First-principles data

| Formula | Space group | Functional | Result |
|---|---|---|---|
| tetragonal RhRu$_3$Y$_2$Si$_4$ | P-4m2 | r²SCAN | volume 16.5 Å³ per atom |
| orthorhombic PtCs$_2$TeSe | Imm2 | r²SCAN+rVV10 shifted to the HSE06 gap | static refractive index n(0) 2.45; high-frequency dielectric constant 6.02; n at 589 nm 2.72; double refraction at long wavelengths 0.631; Δn at 589 nm 0.943; threshold energy for direct absorption of 1 per micrometer 2.53 eV |
| rhombohedral CaMnTi$_8$P$_{12}$O$_{48}$ | R-3 | r²SCAN+U | magnetic moment per atom 0.07 Bohr magnetons per atom |
| MnPtCuZn | F-43m | r²SCAN | Mn 3d projected DOS at the Fermi level (states/eV per Mn atom) 0.33; Pt 5d projected DOS at the Fermi level (states/eV per Pt atom) 0.18; Cu 3d projected DOS at the Fermi level (states/eV per Cu atom) 0.072; Zn 3d projected DOS at the Fermi level (states/eV per Zn atom) 0.006 |